First-principles data

1. CoAuBi3 (P21/m), +2% biaxial strain in the (001) plane: r2SCAN a 7.923 Å, lattice parameter b 4.126 Å, unit-cell parameter c 7.798 Å, theoretical density 11.64 g cm⁻³, average nearest-neighbour interatomic distance 2.741 Å, shortest bond length from Bi to its first coordination sphere 2.669 Å
2. lithium iridium sulfide LiIrS2 (P3m1, No. 156): GW (G0W0 from r2SCAN) theoretical E_gap 2.13 eV
3. lithium lanthanum niobium oxide LiLa2NbO6 (P21/c, No. 14), +3% shear strain between [001] and [010]: r2SCAN theoretical E_gap 3.93 eV
4. Ga3NPSb (P3m1, No. 156), +1.5% shear strain between [0001] and [11-20]: PBEsol lowest optical phonon frequency at Γ (imaginary shown as negative) 44.30 cm-1
5. magnesium rhodium silicide MgRh2Si (Fm-3m, No. 225): HSE06 theoretical E_gap 0.00 eV
6. AuAsO2 (P21/m), +1.6% biaxial strain in the (001) plane, other dimensions held: SevenNet-l3i5 (machine-learned potential) (remark: doubtful: it relaxed to a cell whose proportions differ from the given one's by over 8%) energy relative to the unstrained structure 2.081 meV per atom, average in-plane normal stress (+ tensile, − compressive) 1.196 GPa
7. Fe-Co-Ga compound FeCo2Ga (Fm-3m, No. 225), +0.75% uniaxial strain along [111]: rSCAN electronic DOS in a window of about ±0.2 eV centered on the Fermi energy 0.402 states/eV per atom, mean magnitude of the group velocity on the Fermi surface 4.856 10⁵ m/s, degree of spin polarisation around EF -7.98 %, largest local magnetic moment (spin contribution) 2.926 μ_B
8. Cd6Se3TeS2 (P31m): PBEsol ΔHf -0.56 eV per atom
9. InCuHfSe3 (Cmcm): PET-OMat-S (machine-learned potential) ΔHf -0.81 eV per atom
10. Mn-Mo compound Mn3Mo (Immm, No. 71): optB86b-vdW total magnetic moment per atom 0.81 μB/atom
11. V2GeN (P63/mmc, No. 194), on the lattice of Ti2GeN: PET-OMat-S (machine-learned potential) (remark: without LO-TO splitting) highest Γ-point phonon frequency 527 cm-1
12. NbRuAl2 (P4/mmm): HSE06 θD from elastic constants 537.6 K
13. Al4NP2As (Cm, No. 8): GFN1-xTB (tight binding) GH 35.44 GPa, VRH-averaged elastic modulus E 91.35 GPa, Poisson's ratio (Hill) 0.289, Vickers hardness (empirical model) 5.352 GPa, polycrystalline P-wave velocity 6.492 km s⁻¹, shear sound speed (polycrystalline) 3.538 km s⁻¹
14. ZnAl2SeS3 (Cm, No. 8): LDA+U atomic volume 20.1 Å³ per atom
15. zinc(II) sulfide (P3m1, No. 156), +0.8% biaxial strain in the (0001) plane: PBEsol lowest optical phonon frequency at Γ (imaginary shown as negative) 33.26 cm-1, ⟨ε∞⟩ 6.062, orientationally averaged refractive index in the long-wavelength limit 2.462, birefringence (ne − no) -0.001 [experimental value: unstrained ZnS (phase not stated): electronic permittivity = 5.1; unstrained ZnS (sphalerite, F-43m): refractive index = 2.37 (at 589 nm); unstrained ZnS (wurtzite, P63mc): size of the birefringence = 0.004 (single crystal, at 1400 nm)]
16. In2B2O4SeS (Cm): PBEsol lowest optical phonon frequency at Γ (imaginary shown as negative) 39.77 cm-1, ⟨ε∞⟩ 4.913, orientationally averaged refractive index in the long-wavelength limit 2.217